When SbP$_{5}$As$_{6}$ in Cm is calculated with DFT (PBE), the density of states within about 0.4 eV of the Fermi level is 0.154 states/eV per atom. When Ti12Cd2TlSn in P-6m2 is calculated with DFT (PBEsol), the density of states within about 0.4 eV of the Fermi level is 1.250 states/eV per atom. When TaSnS2Te2 in Imm2 is calculated with DFT (PBEsol), the density of states within about 0.4 eV of the Fermi level is 0.447 states/eV per atom. We ran optB86b-vdW on CuSn$_{2}$O$_{3}$ in Cmm2 and found that its density of states within about 0.4 eV of the Fermi level is 0.273 states/eV per atom. We ran DFT-LDA on SnWSe$_{4}$ in Pmn2$_{1}$ (at a pressure of 4 GPa) and found that its density of states within about 0.4 eV of the Fermi level is 0.444 states/eV per atom. We ran optB88-vdW on WZr$_{2}$SnTe$_{8}$ in P3m1 and found that its density of states within about 0.4 eV of the Fermi level is 0.555 states/eV per atom. We ran DFT (PBEsol) on perovskite VCdO$_{3}$ in Pnma and found that its density of states within about 0.4 eV of the Fermi level is 0.465 states/eV per atom, its spin polarisation near the Fermi level is 60.96 %, its largest spin moment on one atom is 0.878 μB and its energy relative to the Cmcm structure is -9.87 meV/atom. When Mo$_{3}$W$_{4}$N$_{7}$ in P$\bar{6}$m2 (ordering with P$\bar{6}$m2 symmetry, 7% of pairs unlike) is calculated with revPBE, the density of states within about 0.4 eV of the Fermi level is 0.548 states/eV per atom. When Al$_{4}$In$_{2}$N$_{3}$Sb$_{3}$ in P3m1 is calculated with DFT-LDA, the density of states within about 0.4 eV of the Fermi level is 0.269 states/eV per atom. When NbTa$_{2}$RuO$_{8}$ in Cmmm (at the lattice parameters of RuIr$_{2}$NbO$_{8}$) is calculated with DFT (r2SCAN), the density of states within about 0.4 eV of the Fermi level is 0.286 states/eV per atom. We ran DFT (r2SCAN) on Mo3Sb7 in Im-3m (+0.5% uniaxial strain along [111]) and found that its density of states within about 0.4 eV of the Fermi level is 0.816 states/eV per atom, its energy relative to the unstrained cell is 0.274 meV/atom and its uniaxial stress, positive in tension is 0.847 GPa. We ran DFT (r2SCAN) on ReSO$_{6}$ in I4/mmm (at a pressure of 7.5 GPa) and found that its density of states within about 0.4 eV of the Fermi level is 0.272 states/eV per atom. We ran DFT (PBE) on PtPdSi2 in Pmn21 and found that its density of states within about 0.4 eV of the Fermi level is 0.274 states/eV per atom and its energy relative to the P21/m order is 4.143 meV/atom. When MnCaN$_{2}$ in P6$_{3}$/mmc (FM ordering) is calculated with DFT-LDA, the density of states within about 0.4 eV of the Fermi level is 0.280 states/eV per atom, the spin polarisation near the Fermi level is 5.18 % and the largest spin moment on one atom is 2.610 μB. We ran TPSS on VTi$_{3}$O$_{8}$ in Cmmm (biaxially strained by +2.4% in the (001) plane) (remark: doubtful) and found that its density of states within about 0.4 eV of the Fermi level is 0.263 states/eV per atom and its spin polarisation near the Fermi level is 90.97 %. We ran DFT-LDA on SnGe7Pb4 in P3m1 and found that its density of states within about 0.4 eV of the Fermi level is 0.230 states/eV per atom. When NbCrS$_{4}$ in Cmmm (FM ordering) is calculated with revPBE, the density of states within about 0.4 eV of the Fermi level is 0.453 states/eV per atom, the spin polarisation near the Fermi level is 48.60 % and the largest spin moment on one atom is 2.727 μB. We ran DFT (PBE) on ordered W$_{0.375}$Mo$_{0.625}$N in P3m1 (biaxially strained by +3% in the (0001) plane, cell otherwise fixed) (remark: doubtful: the average over energy may be far from the value at the Fermi level itself, and can even change the other way) and found that its density of states within about 0.4 eV of the Fermi level is 0.400 states/eV per atom. When ordered Hf$_{0.25}$Zr$_{0.75}$Se$_{2}$ in C2/m is calculated with DFT-LDA, the density of states within about 0.4 eV of the Fermi level is 0.339 states/eV per atom. We ran DFT (PBEsol) on Ta3W2Cr3N4 in P4mm (at 6 GPa) and found that its density of states within about 0.4 eV of the Fermi level is 0.375 states/eV per atom. When Al$_{3}$Zr$_{3}$C$_{5}$ in P6$_{3}$/mmc (biaxially strained by -3% in the (10$\bar{1}$0) plane) is calculated with DFT (r2SCAN), the density of states within about 0.4 eV of the Fermi level is 0.085 states/eV per atom, the energy relative to the unstrained cell is 33.38 meV/atom and the mean in-plane stress, positive in tension is -15.26 GPa. When ReWS$_{2}$Se$_{2}$ in P$\bar{3}$m1 is calculated with LDA (VWN), the density of states within about 0.4 eV of the Fermi level is 0.434 states/eV per atom. When Ga$_{3}$B$_{3}$N$_{5}$Sb in P3m1 is calculated with SCAN, the density of states within about 0.4 eV of the Fermi level is 0.070 states/eV per atom. We ran PBE+D3(BJ) on NbPt3S6Se2 in P2/m (remark: doubtful) and found that its density of states within about 0.4 eV of the Fermi level is 0.355 states/eV per atom.